Computed values

V_O with 2 added H near the a-Al2O3/a-SiO2 interface, 1.2 Å from interface 1 on the amorphous Al2O3 side
functional: hybrid DFT (HSE06)
remark: one site in one model; includes a wider rearrangement of the stack; an unsure charge correction; a lower structure may be missing; not checked against measurements
binding energy of 2 H atoms relative to separate interstitials 2.1 Å into amorphous Al2O3 (positive if bound), Fermi level in the middle of the amorphous Al2O3 band gap: 0.32 eV